Calculations on BiSbSeTe2 (P1) with PBE+D3 yield a calculated direct gap E_g,dir of 0.275 eV.